Calculated properties

crystal; system; theory; remark; result
the reaction Si3H8* → SiH3SiH2* + SiH3* on Ni/Si-terminated NiSi(111) precovered with 0.6 iPr-dad per nm²; 1.54 nm² cell, iPr-dad: 1,4-diisopropyl-1,4-diazabutadiene; RPBE//rev-vdW-DF2; a lower path, on which other bonds change too, may exist; "Ea,rev (from separately adsorbed products) 2.29 eV; Ea,app (from the gas-phase reactant) 1.21 eV"
HCOOH* → CHOH* + O* on Ru(0001) with 1.3 chd per nm²; 1.59 nm² cell, chd: 1,3-cyclohexadiene; optB88-vdW//rev-vdW-DF2; "the same calculation in rev-vdW-DF2 missed its lab check on clean surfaces' barriers; an adsorbed state may be short-lived; the search may have missed a lower arrangement of the layer"; Ea,rev (from separately adsorbed products) 1.23 eV
splitting of surface-bound SiH4 into adsorbed SiH3 and one hydrogen adatom on the silicon-terminated (10-12) face of TaSi2 precovered with 7.9 bromine atoms per square nanometer; 1.53 nm² of surface per periodic cell; rev-vdW-DF2; "this method missed its lab check on clean surfaces' barriers; the surface itself rearranges; an adsorbed state may be short-lived; the layer has a lower arrangement that the search missed; the layer rearranges into a higher form than its reference, and a lower one may exist; may include a further rebuilding of the surface; getting through the layer probably has a higher barrier"; Ea,rev (from separately adsorbed products) 0.61 eV
bond-breaking step CH3CH2OH* → CH3CH2O* + H* on oxygen-precovered molybdenum (110), 10.7 O nm⁻²; 1.12 nm² of surface per periodic cell; rev-vdW-DF2; "this method missed its lab check on clean surfaces' barriers; the layer rearranges into a lower form than its reference; the layer has a lower arrangement that the search missed"; Ea,rev (from separately adsorbed products) 1.87 eV
cleavage of adsorbed SiH3Cl to adsorbed SiH3 plus adsorbed Cl on Ru/Si-terminated CsCl-type RuSi(110) precovered to 2.1 tmm per nm²; 0.97 nm² cell, tmm: trimethylenemethane; r2SCAN+rVV10//rev-vdW-DF2; "the same calculation in rev-vdW-DF2 missed its lab check on clean surfaces' barriers; the barrier may be too high, as the path starts above the reactants' lowest state; the path may rise further; only an estimate, as no saddle converged"; "Ea,rev (from separately adsorbed products) 0.71 eV; Ea,app (from the gas-phase reactant) -1.17 eV"
H2_ads → 2 H_ads on Rh(211) (preadsorbed acac, 2.2 nm⁻²); 1.78 nm² cell, acac: acetylacetonate; r2SCAN+rVV10//rev-vdW-DF2; "the same calculation in rev-vdW-DF2 missed its lab check on clean surfaces' barriers; the slab's lower magnetic state isn't used"; "Ea,rev (from separately adsorbed products) 0.75 eV; Ea,app (from the gas-phase reactant) -0.30 eV"